Simulation summary

We ran HSE06 on r2SCAN geometries (VASP) on Pb on Ge's site at the coherent twin boundary on (111) in Ge [Fd-3m] (charge 0, relative to its site in the bulk) (remark: not checked against measurements) and found that its site energy at 1.2 Å from the fault center (hexagonal stacking) is -0.043 eV and its site energy at 2.1 Å from the fault center (cubic stacking) is -0.007 eV.
We ran PBEsol on rescaled r2SCAN geometries (VASP) on Bi substituting for As at the (110) antiphase boundary in AsGa [#216] (after in-plane rigid-body translation from the ideal structure, charge state 0, relative to the same site in the bulk) (remark: not checked against measurements; the reference site may not be converged) and found that its site energy at 1.1 Å from the fault center with 1 As and 3 Ga neighbors is -0.237 eV and its site energy ΔE for 4-fold Ga coordination, 3.0 Å from the central plane of the planar defect is 0.047 eV.
When Sb on P's site at the coherent twin boundary on (111) in GaP [F-43m] (a rotation twin, charge 0, relative to its site in the bulk) is calculated with PBEsol on rescaled r2SCAN geometries (VASP) (remark: not checked against measurements), the site energy at 1.2 Å from the fault center toward the cation face (hexagonal stacking) is -0.026 eV and the site energy at 2.0 Å from the fault center toward the anion face (cubic stacking) is -0.011 eV.
When the H interstitial at the (6,2) double Shockley stacking fault on the (0001) plane in CSi [#186] (4H crystal, Zhdanov numbers ordered toward the Si face, Q = +1, vs. the same defect at its minimum-energy bulk position on the energetically favored side of the polar fault) is calculated with r2SCAN (VASP) (remark: not checked against measurements; a relaxation didn't converge; uncertain by about 0.01 eV from the potential step across the fault), the site energy (0.3 Å from the fault's middle towards the cation face, beside 1 C, the lower of its 2 distinct values) is 0.142 eV, the site energy (0.3 Å from the fault's middle towards the cation face, beside 1 C, the higher of its 2 distinct values) is 0.188 eV, the site energy E_site for a position adjacent to 1 C and offset 0.4 Å from the middle of the fault toward the anion-polar face is 0.124 eV, the site energy E_site for a position adjacent to 1 C and offset 2.2 Å from the middle of the fault toward the anion-polar face is 0.078 eV, the site energy at 2.8 Å from the fault center toward the cation face, next to 1 C is 0.207 eV and the site energy E_site for a position adjacent to 1 C and offset 3.0 Å from the middle of the fault toward the anion-polar face is 0.064 eV.
We ran PBEsol on rescaled r2SCAN geometries (VASP) on substitutional As on the Si site at the (111) intrinsic stacking fault in Si [#227] (net charge +1, measured from its energy on the bulk site) (remark: not checked against measurements; may be wrong, to judge by measurements) and found that its site energy at 0.4 Å from the fault center (hexagonal stacking) is 0.002 eV and its site energy at 2.8 Å from the fault center (hexagonal stacking) is -0.006 eV.
We ran r2SCAN (VASP) on substitutional In on the Al site at the (111) intrinsic stacking fault in Al [#225] (with respect to the same site in the bulk) (remark: not checked against measurements) and found that its site energy at 1.2 Å from the fault center (hexagonal stacking) is -0.041 eV, its site energy at 3.5 Å from the fault center (cubic stacking) is 0.011 eV, its site energy at 5.8 Å from the fault center (cubic stacking) is -0.007 eV and its site energy at 10.4 Å from the fault center (cubic stacking) is 0.002 eV.
We ran PBEsol on rescaled r2SCAN geometries (VASP) on substitutional Te on the Ru site at the (111) intrinsic stacking fault in Ru [#225] (with respect to the same site in the bulk) (remark: not checked against measurements; the reference site may not be converged) and found that its site energy at 1.1 Å from the fault center (hexagonal stacking) is 0.810 eV, its site energy at 3.2 Å from the fault center (cubic stacking) is 0.278 eV and its site energy at 5.4 Å from the fault center (cubic stacking) is -0.027 eV.